Computed values

Li2LaNdO4 (I-4m2) by MACE-MPA-0 (machine-learned potential) → lowest optical phonon frequency at Γ (imaginary shown as negative) -208.7 1/cm
ordered In0.5Al0.5As0.5Sb0.5 (P3m1) by PBEsol → lowest optical phonon frequency at Γ (imaginary shown as negative) 40.26 1/cm
Ge1 N2 Zn1 (R-3m), +1.5% biaxial strain in the (10-10) plane, other dimensions held by PBEsol → lowest optical phonon frequency at Γ (imaginary shown as negative) 60.78 1/cm
BiSb (R3m), +3% uniaxial strain along [0001] by PBEsol → lowest optical phonon frequency at Γ (imaginary shown as negative) 96.21 1/cm
Ga1 N3 Sc2 (P-3m1), -2.4% uniaxial strain along [11-20] by PET-MAD-S 1.6 (machine-learned potential) → lowest optical phonon frequency at Γ (imaginary shown as negative) 83.31 1/cm
perovskite CsCaF3, +3.38% shear strain between [110] and [001] by PBEsol → lowest optical phonon frequency at Γ (imaginary shown as negative) 77.35 1/cm, average ε∞ 2.399, n_avg (long-wavelength limit, mean over directions) 1.549
Si (Ia-3) by PET-OMAD-S (machine-learned potential) → lowest optical phonon frequency at Γ (imaginary shown as negative) 107.0 1/cm
2H-WSSe, +2% biaxial strain in the (0001) plane, other dimensions held by rev-vdW-DF2 → lowest optical phonon frequency at Γ (imaginary shown as negative) 21.54 1/cm
ordered Cd0.5Hg0.5S0.5Se0.5 (R3m), at 4 GPa by PBEsol → lowest optical phonon frequency at Γ (imaginary shown as negative) 15.54 1/cm
ordered WSe0.5Te1.5 (P3m1) by r²SCAN+D3(BJ) → lowest optical phonon frequency at Γ (imaginary shown as negative) 22.35 1/cm
Bi1 Cl12 K4 P1 (R-3m) by MACE-MPA-0 (machine-learned potential) → lowest optical phonon frequency at Γ (imaginary shown as negative) -54.83 1/cm
Al1 Lu1 Mg1 O4 (I4mm) by PBEsol → lowest optical phonon frequency at Γ (imaginary shown as negative) -310.8 1/cm, average ε∞ 4.732
TaNbC2 (P3m1) by MACE-MPA-0 (machine-learned potential) → lowest optical phonon frequency at Γ (imaginary shown as negative) 66.27 1/cm
B1 In1 Sb2 (P-4m2), -2% biaxial strain in the (001) plane by PET-OMAD-S (machine-learned potential) → lowest optical phonon frequency at Γ (imaginary shown as negative) 75.94 1/cm
ordered AlP0.5As0.5 (P3m1), +2% biaxial strain in the (0001) plane by LDA → lowest optical phonon frequency at Γ (imaginary shown as negative) 50.21 1/cm, average ε∞ 8.997, n_avg (long-wavelength limit, mean over directions) 2.999
Cd2 Pb3 S3 Se2 (R3m) by PET-OMat-S (machine-learned potential) → lowest optical phonon frequency at Γ (imaginary shown as negative) -44.19 1/cm